* θ-Al2O3 in C2/m, Ga on Al's site next to N on O's site, charge 0, spin 1/2, on the Al site with 4 O at a mean 1.77 Å and the O site with 3 Al at a mean 1.79 Å, about C1 symmetry, nucleus: Al with 3 O at 1.75 to 1.79 Å and 1 N at 1.82 Å, 1.82 Å from the atom with the most spin: DD-PBE0 on HSE06 geometries quadrupole coupling eQVzz/h of ²⁷Al 5.04 MHz, net spin on the atom (in its Voronoi cell) 0.004 electrons
* wurtzite AlN in P6₃mc, no. 186, nearest-neighbor Hᵢ–Hf(Al) pair, charge +1, spin 1/2, about Cs symmetry, nucleus: Al with 4 N at 1.88 to 1.90 Å, 3.91 Å from the atom with the most spin, mean of 2 alike: PBEsol on HSE06 geometries (remark: this charge is never the stable one; the sign means little, as η is near 1) quadrupole coupling eQVzz/h of ²⁷Al 1.97 MHz